Calculated properties

Calculations on a Rh dopant on a C site in 4H-SiC (Wyck. 2a, frac. coords. 0 0 0.19) with r2SCAN with HSE06 band edges yield a (+1/0) thermodynamic transition level above the valence band edge of 2.53 eV, a (+1/0) thermodynamic transition level below the conduction band edge of 0.61 eV, a (0/-1) thermodynamic transition level above the valence band edge of 2.73 eV and a (0/-1) thermodynamic transition level below the conduction band edge of 0.41 eV.

With r2SCAN+rVV10, we obtain for TaPtTe<sub>5</sub> [Cmcm, orthorhombic] an exfoliation energy of 20.8 meV Å⁻², an exfoliation energy of 86 meV/atom, a monolayer density of states at the Fermi level of 0.15 per eV per atom, a monolayer work function of 4.88 eV and a vertical distance between the top and bottom atoms of a layer of 4.40 Å.